Calculated properties

| compound | space group | case | functional | result |
|---|---|---|---|---|
| Al4Se3S | P3m1, trigonal | using the Ga4Se3S cell parameters | HSE06@PBE | theoretical minimum vertical band gap 2.680 eV |
| B6N5Sb | P-6m2 | - | r2SCAN+D3(BJ) | electronic density of states near the Fermi level (within about 0.4 eV) 0.094 states/eV per atom |
| Co2MoAl | Fm-3m, cubic | - | DFT (PBEsol) | average volume per atom 12.3 A^3/atom |
| Al3InSb4 | P-43m, cubic | - | DFT-LDA | average volume per atom 29.6 A^3/atom |